AM05 gives a (101) slab of Cu1 Ga2 Te4 (about 10 Å thick, orientation given in the ordered crystal's axes, with selenium in place of the outermost tellurium) a work function Φ of 5.25 eV.

r2SCAN+D3(BJ)-ATM gives the monoclinic Ag7 In3 (100) surface (C2/m) (21.9 Å thin film) a work function Φ of 4.17 eV.

vdW-DF2 gives the tetragonal Fe2 Mn1 Ni1 Pt2 (110) surface (P4/mmm) (3.8 Å thin film) (remark: not the ground state; doubtful) a work function Φ of 4.79 eV.

GGA-PBEsol predicts that the orthorhombic Pt2 Ru5 (010) surface (Immm) (7.6 Å thin film) has a work function Φ of 5.17 eV.

GGA-PBEsol gives the (10-10) surface of Mg5Bi (R32) (4.8 Å film) a work function Φ of 3.60 eV.

r²SCAN gives the v_S× defect (site 6 of 6) in a sheet of S6 Se2 Sn3 Ta1 (36-atom host supercell) (remark: doubtful) a work function Φ of 5.24 eV.

GGA-PBEsol predicts that the orthorhombic Rh2 Y2 Zn1 (010) surface (Immm) (8.7 Å thin film) has a work function Φ of 3.58 eV.

HSE03 gives the tetragonal Ni2 P2 Sc1 (100) surface (I4/mmm) (3.7 Å thin film) a work function Φ of 4.11 eV.

v2-sregTM predicts that the hexagonal Ga1 Mg4 Pt2 Si1 (11-20) surface (P-6m2) (10.8 Å thin film) has a work function Φ of 4.28 eV.

BEEF-vdW predicts that the orthorhombic Co1 Sc1 Zr2 (100) surface (Pnma) (15.4 Å thin film) has a work function Φ of 3.69 eV.

r²SCAN gives the (010) surface of Ti2Ru (Cmcm) (6.6 Å film) a work function Φ of 4.35 eV.

GGA-PBEsol predicts that the tetragonal As2 Co2 Nd1 (101) surface (I4/mmm) (3.7 Å thin film) has a work function Φ of 4.68 eV.

DFT-LDA gives the monoclinic Ge1 Pt1 Zr2 (100) surface (P21/m) (10.2 Å thin film) a work function Φ of 4.11 eV.

r²SCAN predicts that the orthorhombic Nb1 Pd4 Pt1 (100) surface (Cmmm) (3.9 Å thin film) has a work function Φ of 4.88 eV.

optB86b-vdW gives a (100) slab of In5 Ti2 (ca. 10 Å thick, outermost indium exchanged for cadmium) a work function Φ of 4.12 eV.

r²SCAN gives the hexagonal Hf1 N1 (10-10) surface (P63/mmc) (5.4 Å thin film) a work function Φ of 3.99 eV. In experiments on Hf1 N1 (Fm-3m), the work function is 3.7 eV.

PBEsol+SOC predicts that a (0001) film of CoPd (about 8 Å thick ({111} on the underlying cubic axes)) has a work function Φ of 5.07 eV.

HISS predicts that a (010) film of TiSiO4 (about 9 Å thick (on the ordered crystal's own axes), with Se for the outermost O) (remark: doubtful: this k-mesh is coarse for a metal) has a work function Φ of 5.44 eV.

GGA-PBEsol predicts that a (110) film of Ni2AgSi (about 8 Å thick (on the ordered crystal's own axes), with Cu for the outermost Ag) has a work function Φ of 4.67 eV.

HSE03 gives the tetragonal Al8 Au1 (001) surface (I4/mmm) (4.0 Å thin film) a work function Φ of 4.42 eV.

DFT-LDA predicts that the tetragonal O4 Sr2 Tc1 (001) surface (I4/mmm) (19.2 Å thin film) has a work function Φ of 2.33 eV.

GGA-PBEsol predicts that the rhombohedral Fe2 Mn1 Ni1 (11-20) surface (R-3m) (7.3 Å thin film) (remark: doubtful) has a work function Φ of 4.18 eV.

HSE predicts that the hexagonal Al1 Mg1 Zr1 (10-10) surface (P-62m) (6.8 Å thin film) has a work function Φ of 3.93 eV.

HSE gives a (11-20) slab of In1 Mg1 Zn1 (ca. 9 Å thick, outermost indium exchanged for aluminum) a work function Φ of 4.16 eV.